First-principles data

formula, system, method, remark, result
the reaction cyclo[CH2CH2CH2CHCH]* → cyclo[CH2CH2CHCHCH]* + H* on Al/Co-terminated CoAl(110), -, optB88-vdW//rev-vdW-DF2, the same calculation in rev-vdW-DF2 missed its lab check, activation barrier from the adsorbed reactant 0.54 eV; energy of the transition state relative to the gas-phase reactant -0.72 eV
"splitting of an adsorbed H₂ molecule into 2 H adatoms on F-precovered Ir(111), F coverage 13.6 nm⁻²", 1.03 nm² cell, r²SCAN+rVV10//rev-vdW-DF2, the same calculation in rev-vdW-DF2 missed its lab check on clean surfaces' barriers, activation barrier from the adsorbed reactant 0.35 eV; reverse activation barrier from the separately adsorbed products 0.36 eV; energy of the transition state relative to the gas-phase reactant -0.75 eV